Computed values

According to GGA-PBEsol, cubic Mn4C in Pm-3m (at the lattice parameters of Mn4N) (remark: doubtful) has a mean density of states in a window of roughly ±0.2 eV centred on E_F of 0.792 states/eV per atom, an electron spin polarization in an energy window around E_F of 50.06 %, a G_Hill of 182.8 GPa, an aggregate Young's modulus Y (VRH) of 443.9 GPa, a C11 of 601.9 GPa and a C12 of 87.46 GPa.